Calculated properties

[r2SCAN meta-GGA] rhombohedral AlBiO₃ (space group R3c) (remark: without LO-TO splitting): highest optical phonon frequency at Γ = 743 cm-1